WCl5 adsorbed on α-cristobalite SiO2(101) with 4.9 single silanols per nm², coverage 0.61 per nm², intact; ωB97M-V//r2SCAN+rVV10 (remark: the same calculation in r2SCAN+rVV10 missed its lab check); E<sub>ads</sub> (negative for stable adsorption) -1.12 eV
MeCHO adsorbed on hydroxylated monoclinic HfO2(-111), with 2.3 terminal OH and 2.3 bridging OH per nm², coverage 0.76 per nm², intact; rev-vdW-DF2//r2SCAN+rVV10 (remark: not checked against measurements; a bond of the surface opens); E<sub>ads</sub> (negative for stable adsorption) -1.18 eV
adsorbed SnF<sub>4</sub> on hydroxylated alpha-Al<sub>2</sub>O<sub>3</sub>(0001), 15.3 bridging OH/nm², coverage 0.73 per nm², intact; ωB97M-V//r2SCAN+rVV10 (remark: not checked against measurements; at best metastable, as a reacted form is lower in r2SCAN+rVV10; a bond of the surface opens); E<sub>ads</sub> (negative for stable adsorption) -2.15 eV
HfCl<sub>4</sub> on Si(100)-(2×1) with each dimer atom capped by a single F, coverage 0.85 per nm², intact; RPA+rSE@PBEsol//r2SCAN+rVV10 (remark: not checked against measurements; at best metastable, as a reacted form is lower in r2SCAN+rVV10); E<sub>ads</sub> (negative for stable adsorption) -0.69 eV